First-principles data

r2SCAN+rVV10 gives C5H2AgN5 [Pna21] an electric field gradient Vzz at Ag of -15.9 ×10²¹ V/m² and a quadrupole asymmetry parameter for silver of 0.60.
r²SCAN gives HfTi2Al [Cmcm] an elastic modulus c11 of 190 GPa, an elastic modulus c12 of 98.2 GPa, an elastic modulus c13 of 66.0 GPa, an elastic modulus c22 of 151 GPa, an elastic modulus c23 of 58.3 GPa and an elastic modulus c33 of 221 GPa.
r²SCAN predicts that YHfAu4 [P4/mmm] has an average imaginary part of the interband relative permittivity (800–2500 nm) of 17.
r²SCAN gives Mg3Pd12Al [P4/mmm] a formation enthalpy of -0.50 eV atom⁻¹.
r²SCAN gives the Mössbauer hyperfine parameters of 119Sn in PdAgSn2 [P-3m1] a Sn IS vs. CaSnO3 or SnO2 of 2.12 mm/s, a tin quadrupole splitting Δ of -0.43 mm/s, an electric field gradient Vzz at Sn of 5.22 ×10²¹ V/m² and a quadrupole asymmetry parameter for tin of 0.00.
r²SCAN predicts that Hf3Zr3Al2 [R32] has a shortest Hf–Zr distance of 2.75 Å and a shortest Hf–Al distance of 3.07 Å.
r²SCAN gives SrCa2Pd2Pt7 [R-3m] a resistivity–mean free path product along the worst axis of 58.1 ×10⁻¹⁶ Ω m².
r2SCAN+rVV10 gives Cr2TiTe6 [C2/m] a shear modulus of 12.7 GPa, an E of 33.7 GPa, a Poisson's ratio (μ) of 0.33, a mass density of 6.24 g/cc, a K of 31.8 GPa and a universal elastic anisotropy index of 2.1.